Q: What does HISS give for the CdK2O2(010) surface (space group Pbcn) (film thickness 12.3 Å)?
A: The calculated smallest direct gap is 2.753 eV.

Q: What does GGA-PBEsol give for the (110) surface of Cs3IrH6 (space group Fm-3m) (9.5 Å film)?
A: The electron affinity is 1.69 eV.

Q: What does r²SCAN+rVV10 give for the (110) surface of TaRuFeAl (space group F-43m) (4.2 Å film)?
A: The calculated band gap is 0.00 eV.

Task: estimate the HSE06 hybrid DFT result for a neutral Th(K) center (site 2 of 2) in K2Se4SnTh (space group P2/m) (32 atoms/cell) (remark: doubtful).
Answer: net spin moment of the cell 1 μB and largest spin moment on one atom 0.266 μB

Q: What does HSE06 hybrid DFT give for the CuHfSi2(100) surface (space group P4/nmm) (film thickness 9.1 Å)?
A: The work function is 4.50 eV.

Q: What does HSE06 hybrid DFT give for a (100) film of Rb2CdF2Cl2 (about 9 Å thick (on the ordered crystal's own axes), with Zn for the outermost Cd)?
A: The electron affinity is 1.75 eV.

Task: estimate the r²SCAN+rVV10 result for the Pd2Y3Zn(10-10) surface (space group P-3m1) (film thickness 8.5 Å).
Answer: surface energy 1.35 J/m2

Q: What does GGA-PBEsol give for AuCuK4P2 (space group C2/m)?
A: The bulk modulus is 26 GPa.

Task: estimate the r²SCAN+D3(BJ)-ATM result for a two-dimensional crystal of 1T-calcium diiodide (layer count 4).
Answer: cleavage energy 0.15 J/m2

Task: estimate the r²SCAN+rVV10 result for a neutral Sc(Mn) center in MnRh6Sc (space group Pmmm) (supercell size: 32 atoms, reference: pure elements) (remark: doubtful: it includes the strain energy of another functional's geometry).
Answer: formation energy -1.84 eV

Task: estimate the GGA-PBEsol result for a Ba(Cs) center in CsH4KPd (space group I-4m2) (substituted fraction x = 1/4).
Answer: calculated widest gap near the Fermi level 2.318 eV and calculated gap between filled and empty levels 0.000 eV

Task: estimate the rVV10 result for a neutral Pt(Se) center (next to 2 Sn and 1 Ti) in PtSe8Sn2Ti (space group P2/m) (24 atoms/cell).
Answer: density of states within about 0.4 eV of the Fermi level 0.325 states/eV per atom

Q: What does r²SCAN+rVV10 give for a P(S) center (next to 2 Sn and 1 Ti) in S8Sn3Ti (space group R-3m) (substituted fraction x = 1/16)?
A: The net spin moment of the cell is 1 μB and the largest spin moment on one atom is 0.331 μB.

Q: What does PET-OMat-S (machine-learned potential) give for an Al(Be) center in BeLi2SiTe4 (space group I-4) (substituted fraction x = 1/4)?
A: The substitution energy is 0.08 eV.

Task: estimate the rVV10 result for Hf9Se2S16 (space group C2/m) (close pair).
Answer: interaction energy of the pair (negative for attraction) 0.015 eV

Task: estimate the r2SCAN meta-GGA result for an Au(Cu) center in Cu2InMg (space group P6_3/mmc) (substituted fraction x = 1/12).
Answer: substitution energy -0.70 eV

Q: What does PBEsol+DMFT give for Cd substituting for Al in TaIrCoAl (space group R3m) (1 in 8)?
A: The largest lasting moment of a d shell in the paramagnet is 1.555 μB and the largest instantaneous moment of a d shell is 1.874 μB.

Task: estimate the PBEsol+DMFT result for the Hf2NiZr(110) surface (space group P4/mmm) (film thickness 4.5 Å).
Answer: largest lasting moment of a d shell in the paramagnet 0.049 μB, largest instantaneous moment of a d shell 1.059 μB and mass enhancement of the quasiparticles 1.043

Q: What does HSE06 hybrid DFT give for the HfN4NbZr2(11-20) surface (space group R3m) (film thickness 4.8 Å)?
A: The work function is 3.21 eV.

Task: estimate the r2SCAN meta-GGA result for the ordered Zr0.8Ti0.2Zn(110) surface (space group P4/mmm) (film thickness 4.6 Å).
Answer: mean distance to the nearest neighbour 2.739 Å, distance between the film's outermost nuclei 3.144 Å and shortest distance between two atoms 2.675 Å

Task: estimate the DFT-LDA result for a Cd(Al) center (site 1 of 2) in AlAsGa3N3 (space group Cm) (substituted fraction x = 1/4) (remark: doubtful: it includes the strain energy of another functional's geometry).
Answer: substitution energy 2.66 eV

Q: What does BEEF-vdW give for a two-dimensional crystal of AsSiTe2Ti2?
A: The work function is 4.92 eV.

Q: What does r2SCAN meta-GGA give for AlFe2Zn (space group P4/mmm)?
A: The density of states within about 0.4 eV of the Fermi level is 0.537 states/eV per atom, the spin polarisation near the Fermi level is -38.94 % and the largest spin moment on one atom is 2.651 μB.

Task: estimate the r2SCAN meta-GGA result for the (010) surface of RbC (space group Pnma) (4.7 Å film).
Answer: ionization potential 2.90 eV

Q: What does r2SCAN meta-GGA give for GeSi3VW (space group P4mm)?
A: The volume is 13.4 Å³/atom.

Q: What does DFT-LDA give for TaPt2Se4STe (space group Cm) (remark: doubtful: it includes the strain energy of another functional's geometry)?
A: The energy of mixing from TaPt2Se5Te and TaPt2S5Te in the Cm structure is 2.701 meV/atom.

Task: estimate the DFT-LDA result for a neutral V(N) center (site 2 of 4) in ordered Sc0.625In0.375N (space group Fmm2) (supercell size: 32 atoms, reference: pure elements) (remark: doubtful: it includes the strain energy of another functional's geometry).
Answer: formation energy 3.28 eV

Q: What does r2SCAN meta-GGA give for Pt substituting for Pd in Y2PdAs2 (space group P63mc) (1 in 8)?
A: The lattice constant a is 4.256 Å, the lattice constant c is 14.04 Å, the mean distance from the doped site to its 3 nearest neighbours is 2.476 Å and the change in volume per atom is -0.014 %.

Task: estimate the r2SCAN meta-GGA result for the Mo3Sb2V3(10-10) surface (space group R32) (film thickness 4.1 Å).
Answer: mean distance to the nearest neighbour 2.465 Å, distance between the film's outermost nuclei 3.157 Å and shortest distance between two atoms 2.278 Å

Q: What does r²SCAN+D3(BJ) give for Sb substituting for S (site 2 of 2) in Sc2S3 (space group Fddd) (1 in 24)?
A: The net spin moment of the cell is 1 μB and the largest spin moment on one atom is 0.365 μB.

Task: estimate the rev-vdW-DF2 result for the (110) surface of Y4AgZn (space group P4/mmm) (10.0 Å film) (remark: doubtful: it includes the strain energy of another functional's geometry).
Answer: surface energy 1.05 J/m2

Q: What does r²SCAN+rVV10 give for Al2CaCu2 (space group P4/nmm) (remark: doubtful)?
A: The density of states within about 0.2 eV of the Fermi level is 0.408 states/eV per atom.